Simulation summary

1. ZrO$_2$ (polar orthorhombic, No. 29) doped with Sr and Nb on 3.12% and 6.25% of the cation sites respectively, zero pressure, one Zr$_{29}$Nb$_2$SrO$_{64}$ SQS: LDA (remark: not checked against measurements) mean optical permittivity 5.57
2. 4H-SiC in P63mc, vanadium (V, which isn't a vacancy) on Si's site next to a vacancy of C, on the hexagonal site of C and the hexagonal site of Si, net spin 1 μB at charge 0 and 0 μB at charge -1: HSE (remark: the spin is unsure; a lower electronic state was found; such values missed their lab check) emission width at 0 K (electron capture at charge 0) 0.44 eV
3. Sn-on-Ga substitutional defect near the amorphous HfO$_2$/amorphous InGaZnO$_4$ heterointerface, at a depth of 6.2 Å in amorphous InGaZnO$_4$ from interface 1, 4-fold coordinated by O: HSE (remark: one site in one model) net spin moment (charge state +1) 0.00 μB, length of the Sn atom's shortest bond, to O (charge state +1) 1.934 Å, intrinsic atomic orbital (IAO) charge of the Sn atom (charge state +1) 1.75 e
4. monoclinic (P21/c) ZrO2 with Ho on 6.25% of the cation sites and compensating vacancies on 1.56% of the O sites, stress-free, one quasi-random Zr30Ho2O63 cell: HSE06 on r2SCAN+rVV10 geometries (remark: not checked against measurements; 4f levels left out) highest filled level relative to the polar Pca21 phase's (aligned at the anions) 0.03 eV, lowest empty level relative to the polar Pca21 phase's (aligned at the anions) 0.31 eV
5. a free-standing (110) film of 8 cation layers cut from monoclinic (P21/c) Hf0.5Zr0.5O2, Hf and Zr in alternate planes, with 3 NH3 taken up on each face per 38 Å² cell: r2SCAN+rVV10 (remark: not checked against measurements; some molecules are loosely bound and turn easily; sensitive to the arrangement of H) spacing between cation layers 7 and 8 (counted from the face with the higher vacuum level) 1.440 Å
6. Zr substituting for Al at the Σ5 (310)[001] symmetric tilt grain boundary in CsCl-type RhAl, substituting on the most open Al site, one solute atom per 0.84 nm²: r²SCAN (remark: not checked against measurements) segregation energy from a substitutional site in bulk RhAl (negative if bound) -1.20 eV
7. c-CCH(O)CH$_2$CH$_2$CCHCH$_2$CH$_2$/Ir(100): r2SCAN+rVV10//rev-vdW-DF2 (remark: the same calculation in rev-vdW-DF2 missed its lab check; some starts fell apart, so it may be short-lived) formation energy (against H2O(g), CH4(g) and H2(g)) 6.50 eV
8. indium gallium oxide (amorphous, 2 In per 1 Ga), In atom (neighbours O at 2.10, 2.14, 2.16, 2.16, 2.18 and 2.24 Å; nearest metal Ga at 3.07 Å), quenched, defect-free, sample ID 3: r²SCAN (remark: not checked against measurements; a learned potential made the glass) initial-state In 1s binding-energy shift (relative to its element's mean in the defect-free film) -0.40 eV
9. α-quartz SiO$_2$ in P3$_2$21, Sn$_{\mathrm{Si}}$-Cu$_{\mathrm{i}}$, charge 0, spin 1/2, about C1 symmetry, nucleus: Cu with 3 O at 1.97 to 2.05 Å, part of the defect, 3.0 Å from the atom with the most spin: HSE (remark: transition-metal guests' couplings missed their lab check; this charge is never the stable one) principal ⁶³Cu hyperfine value (smallest in size) -12.5 MHz, principal ⁶³Cu hyperfine value (middle in size) -20.5 MHz, principal ⁶³Cu hyperfine value (largest in size) -29.3 MHz, core-polarization part of the isotropic ⁶³Cu hyperfine coupling -2.84 MHz
10. vacancy on an O site in a stack of m-HfO$_2$(001) with Ti$_3$AlC(001) electrodes on both sides, in monoclinic HfO$_2$, 4.3 Å from the outermost electrode layer at interface 2, site with 4 Hf nearest neighbours, areal density 7.5×10¹³ cm⁻²: r²SCAN (remark: one site in one model; not checked against measurements) formation energy at the electrode's Fermi level (against O2 molecules) 6.57 eV, scavenging energy to move this site's O into the electrode (negative if favourable) (between the electrode's inner atoms) 2.41 eV, scavenging energy to move this site's O into the electrode (negative if favourable) (in a vacancy of C that the electrode already has) 0.94 eV, energy to move this site's O to the nearer interface (negative if favourable) 1.18 eV
11. orthorhombic Pca2₁ Hf$_{0.5}$Zr$_{0.5}$O$_2$, (011)-oriented film at -1% epitaxial strain, biaxial, one Hf$_{16}$Zr$_{16}$O$_{64}$ special quasirandom structure, uniform switching through the t-phase: r2SCAN+rVV10 mean travel of the anions relative to the cations 0.587 Å, effective charge of an anion over its travel -1.97 e
12. anatase (TiO$_2$), vanadium atom occupying a titanium lattice site, charge -1, spin 1, about C2v symmetry, nucleus: O with 2 Ti at 1.85 to 1.93 Å and 1 V at 2.01 Å, 2.01 Å from the atom with the most spin, mean of 2 alike: PBEsol on HSE06 geometries isotropic ¹⁷O hyperfine coupling a 1.33 MHz, axial ¹⁷O hyperfine coupling b (A∥ = a + 2b) -1.50 MHz, quadrupole coupling eQVzz/h of ¹⁷O -1.24 MHz, net spin on the atom (in its Voronoi cell) 0.024 electrons
13. indium zinc oxide (amorphous, 1 In per 3 Zn), O atom (neighbours Zn at 1.92 Å (which has 4 O), Zn at 1.93 Å (4 O), Zn at 1.97 Å (4 O), Zn at 1.97 Å (3 O); 2.5 Å from the defect) at an O vacancy with one H 2.4 Å away (charge -1; as H on metal; the missing O was bonded to 1 In and 3 Zn; the metals nearest to the vacant site are In at 1.7 Å, Zn at 1.8 Å, Zn at 2.0 Å, Zn at 2.3 Å and In at 3.3 Å): r2SCAN ΔSCF (remark: not checked against measurements; a learned potential made the glass; it may ionize in a larger cell; metals trap two of the electrons, and in HSE06 such forms are almost never as stable as charge +1; without the cell's charged background, about 0.2 eV higher per unit of positive charge) core-level O 1s binding-energy shift (relative to its element's mean in the defect-free film) -0.43 eV
14. bare hexagonal La2O3(0001), surface O atom (bonded to 4 La; 1.1 Å below the adsorbate-free surface's top heavy atom) beside reacted SiHCl3 (split into Cl2HSi (on La and O) and Cl (on La)), coverage 0.83 per nm²: HSE06 ΔSCF on r2SCAN+rVV10 geometries (remark: its lab check passed, but had no case like this; other products may be lower; a little less sure, as it converged slowly) core-level O 1s binding energy (from the vacuum level of the adsorbate-free surface, calibrated to one measured line) 532.91 eV
15. bare MgO(100), ordered monolayer of the carboxylic acid C5H10O2 (R-COOH → RCOO* + H*, R = butyl, H* on a surface anion), 3.25 molecules per nm², 2 per cell: BEEF-vdW on rev-vdW-DF2 geometries (remark: not checked against measurements) reaction energy per molecule (from the uncoated surface and the gas, negative if favourable) -1.41 eV
16. vacancy-compensated Gd-doped Pca2₁ Hf$_{0.5}$Zr$_{0.5}$O$_2$, Gd on 12.5% of cation sites and vacancies on 3.12% of O sites, in-plane cell vectors of the polar phase's (001) plane scaled by -2% biaxial strain, own orientation of lowest energy, one special quasi-random Hf$_{14}$Zr$_{14}$Gd$_4$O$_{62}$ cell: r2SCAN+rVV10 mean Bader charge of Gd 2.20 e, mean Bader charge of Hf 2.72 e, mean Bader charge of Zr 2.68 e, mean Bader charge of O -1.36 e
17. single W adatom on the Rh(110) surface: r2SCAN+rVV10 (remark: this method missed its lab check on barriers; the adatom is metastable, as it's lower once it enters or rearranges the surface; the slab's magnetism may be an artefact) hopping diffusion barrier in the second easiest direction 2.231 eV, barrier for exchange with a surface atom 0.382 eV
18. anatase TiO2 with 2 In for Ti and 1 W for Ti in 16 formula units, lowest arrangement found, stress-free, space group C2, the ideal anatase cell's axes a ≤ b: PBEsol on r2SCAN+rVV10 geometries (remark: not checked against measurements) mean Born effective charge of Ti along a 6.36 e, mean Born effective charge of Ti along b 6.36 e, mean Born effective charge of Ti along c 5.37 e, mean Born effective charge of In along a 3.92 e, mean Born effective charge of In along b 3.92 e, mean Born effective charge of In along c 3.92 e
19. a shorted capacitor of wurtzite Al0.67Sc0.33N (0001) between Pt(111) electrodes, 8 cation planes thick, ordered alloy with zigzag chains of the rarer cation, fcc Pt strained to fit the film, abrupt single-domain model, with W in place of the metal of the electrode's first plane at its top interface, polarized away from the top interface: r2SCAN+rVV10 (remark: not checked against measurements) shift of the top interface's electron barrier from the unmodified interface's -1.18 eV
20. bare (010) surface of β-Ga$_2$O$_3$, band of the rock of CH3 bonded to N (mixed with the antisymmetric deformation of CH3 bonded to N; the highest in wavenumber of 3 such; one mode per cell) at the reacting site after the step SiMe3(NMe2) → SiMe3* + NMe2*, lateral cell size 1.4 nm²: r2SCAN+rVV10 (remark: the product may have lower forms) share of the named motion in the band 75 %
21. Si$_{0.5}$Ge$_{0.5}$(100):OH,H with OH bonded to each dimer Si and H to each dimer Ge, on alternate sides of the row, reaction O-H* + Ti(NMe2)4 → O-Ti(NMe2)3* + HNMe2 (first ligand exchange), 1.22 nm² slab cell: HSE06-D3(BJ)//r2SCAN+rVV10 (remark: r2SCAN+rVV10 missed its lab check on barriers; one random arrangement of the alloy) activation barrier (from the adsorbed state) 0.07 eV, transition-state energy (relative to the separated reactants) -0.93 eV, reverse barrier (from the adsorbed products) 0.85 eV, overall barrier (largest rise from any state to a later one, desorption included) 0.19 eV
22. layered hexagonal GaN co-doped with 8.33 cat% Li and 16.7 cat% Ti, held flat, zero pressure, one Ga$_{36}$Ti$_8$Li$_4$N$_{48}$ SQS: r²SCAN (remark: not checked against measurements) energy relative to the wurtzite phase 294.9 meV per formula unit
23. aqueous conversion of [TiF2(OH)3(H2O)]²⁻ (octahedral, doublet) to [TiF2(OH)3]²⁻ (trigonal bipyramidal, doublet), water in the balanced reaction taken as liquid: ωB97M-V/SMD//B3LYP-D4 with 12 explicit outer waters and a learned potential's vibrations (remark: not checked against measurements; unsure by about 10 kJ/mol) standard Gibbs energy change at 25 °C 3.0 kJ/mol
24. GaN in P63mc, interstitial H at the perfect basal screw dislocation, Burgers vector 1/3⟨11-20⟩, line along ⟨11-20⟩, core structure: shuffle set, in the middle of a six-membered ring, one defect per 12.7 Å of line: HSE06 on r2SCAN geometries (remark: not checked against measurements) most stable charge state (at the core, Fermi level at mid-gap) 1 e, most stable charge state (in the bulk, Fermi level at mid-gap) 1 e, transition level above the bulk valence band (+1/0, at the core) 2.48 eV, transition level above the bulk valence band (0/-1, at the core) 2.51 eV, transition level above the bulk valence band (+1/-1, in the bulk) 2.84 eV
25. MgZn3Se4 in P-43m, interstitial F, an ordered alloy: HSE distance from the F atom to its nearest neighbour, Mg (charge +1) 1.93 Å
26. Nb$_2$N in P$\bar{3}$1m, Ta$_{\mathrm{Nb}}$ center, chemical-potential range limited by precipitation of the pure elements or by vacancies forming spontaneously, without other compounds as competing phases: RPBE on r2SCAN geometries (remark: not checked against measurements) solution energy (Nb-rich, Ta from bulk Ta) 0.02 eV, solution energy (N-rich, Ta from bulk Ta) -1.20 eV
27. surface-bound HCO on (210)-oriented HfSi (silicon termination, axial lengths b < c < a): optB88-vdW//rev-vdW-DF2 (remark: the same calculation in rev-vdW-DF2 missed its lab check) formation energy (against CH4(g), H2O(g) and H2(g)) 0.81 eV
28. bare α-Al2O3(1-102), ordered monolayer of the thiol C8H18S (R-SH → RS* + H*, R = octyl, H* on a surface anion): optB88-vdW on rev-vdW-DF2 geometries (remark: this kind of calculation missed its lab check) packing density with the lowest energy per molecule (out of 2.74 and 4.11) 4.11 molecules/nm²
29. self-trapped holes (a peroxide at charge +2) in amorphous In-Ga-Zn oxide (In:Ga:Zn = 2:3:1), within a few Å of a VBM O site, initial bond lengths: O–Ga 1.90 Å, O–Zn 1.96 Å, O–In 2.09 Å: HSE (remark: a learned potential made the glass; not checked against measurements, and a related check on crystals missed; a single hole may be bound too weakly; one site in one model) effective correlation energy U -1.03 eV
30. HfN in Fm$\bar{3}$m: RPBE on rescaled r2SCAN geometries (remark: not checked against measurements) bulk ballistic conductance per area at 300 K (along [100]) 1.04 ×10¹⁵ S/m²
31. TiBr$_4$ on I-covered, Si-terminated TiSi$_2$(111) (C54 phase, I coverage 5.9 nm⁻²), simulation cell of 1.36 nm² in the surface plane: RPBE//rev-vdW-DF2 (remark: the same calculation in rev-vdW-DF2 missed its lab check on clean surfaces; the layer has a lower arrangement that the search missed) adsorption energy (negative if bound) 0.51 eV
32. a single Rh adatom at a close-packed step of Ag(100): RPBE (remark: the same calculation in r2SCAN+rVV10 missed its lab check on metal adatoms; the adatom is metastable, as it's lower once it enters or rearranges the surface) adsorption energy at the step's foot, from the free atom (negative if bound) -3.079 eV